Computed values

Compound & Symmetry & Case & Theory & Remark & Surface formation energy [J/m²] \\
\hline
L12 Mn$_{3}$Ge & - & (221) face & r2SCAN & - & 1.5 \\
Hf$_{3}$V$_{2}$Ga$_{6}$ & Pmmn & (111) face & r2SCAN & - & 1.9 \\
MgPt & P213 & (100) surface & r2SCAN & - & 1.2 \\
PtAg$_{2}$ & P-3m1 & (01-11) face & r2SCAN & - & 1.1 \\
KYTe$_{2}$ & R-3m & (10-14) face & r²SCAN+rVV10 & - & 0.4 \\
SiSe & Fm-3m & (210) face & r²SCAN+rVV10 & perhaps lowered by a distortion & 0.4 \\
HfMoO$_{4}$ & P2/c & (11-1) face & r2SCAN & - & 1.2 \\
Hf3SnO8 & P1 & (11-1) surface & r2SCAN & - & 1.4 \\
Y$_{2}$TeSe & R3m & (02-21) face & r2SCAN & - & 0.9 \\
HfVMo & Imma & (121) face & r2SCAN & - & 2.6 \\
V8Co & I4/mmm & (411) surface & r2SCAN & - & 2.8 \\
BaNi$_{2}$(AsO$_{4}$)$_{2}$ & R-3 & (01-15) face & r²SCAN+U & - & 0.8 \\
HgCdSeS & R3m & (01-15) face & r²SCAN+rVV10 & may be polar & 0.5 \\
Bi$_{5}$Ru$_{2}$O$_{12}$ & C2/m & (11-2) face & r2SCAN & - & 0.5 \\
(310)-oriented K₂NaOBr surface & P4/mmm, #123 & - & r2SCAN & - & 0.3 \\
Fe$_{3}$Ir$_{2}$ & I4/mmm & (105) face & r2SCAN & - & 2.4 \\
ilmenite NiTiO$_{3}$ & - & (0001) face & r2SCAN & - & 1.1 \\
ZrNiGa & P-62c & (10-11) face, nonmagnetic calculation & r2SCAN & - & 2.0 \\
CuZnTe2 & I-42d & (116) surface & r²SCAN+rVV10 & - & 0.5 \\
CdAs$_{2}$ & I4$_{1}$22 & (321) face & r²SCAN+rVV10 & - & 0.7 \\
Mg$_{6}$ZnMnO$_{8}$ & P4/mmm & (100) face & r²SCAN+U & - & 1.0 \\
HfTa$_{3}$N$_{6}$ & P2$_{1}$/m & (10-1) face & r2SCAN & - & 2.0 \\
Li$_{5}$Ni$_{2}$Fe$_{5}$O$_{12}$ & P2/m & (10-1) face & r²SCAN+U & may be polar & 1.0 \\
Hf$_{3}$Ni$_{7}$ & P-1 & (1-10) face, nonmagnetic calculation & r2SCAN & - & 2.4 \\
MnIn3 & P42/mnm & (211) surface & r2SCAN & - & 0.7 \\
AgZn$_{2}$GaS$_{4}$ & I-42m & (001) face & r2SCAN & - & 0.6 \\
Mn$_{2}$Fe$_{7}$ & P-3m1 & (21-33) face & r2SCAN & - & 2.2 \\
ZnGa$_{2}$SiAs$_{4}$ & I-42m & (110) face & r2SCAN & - & 0.8 \\
Cr3Ge & Pm-3n & (211) surface, no spin & PBEsol & - & 2.9 \\
Ca$_{4}$AsCl$_{5}$ & C2/m & (100) face & r2SCAN & - & 0.2 \\
BiSb & R3m & (11-20) face & r²SCAN+rVV10 & - & 0.7 \\
PdCdSb & F-43m & (211) face & r2SCAN & - & 0.9 \\